Calculated properties

1. WCu3 (Fm-3m), under biaxial strain of -3.6% in the (001) plane: r2SCAN-L (remark: doubtful: the average over energy may be far from the value at the Fermi level itself, and can even change the other way) mean density of states in a window of roughly ±0.2 eV centred on E_F 0.597 states/eV per atom